Q: What does MACE-MPA-0 (machine-learned potential) give for Zr₂Si₃C₃Sn₂ [R3m]?
A: The volume per atom is 17.2 Å³/atom.

Task: estimate the rev-vdW-DF2 result for lutetium trichloride [P6₃/m] (remark: doubtful: it includes the strain energy of another functional's geometry).
Answer: ΔE_f -2.42 eV/atom
When LuCl3 (C2/m) is measured, the formation enthalpy is -226 kcal/mol (298 K, critical evaluation of experiments).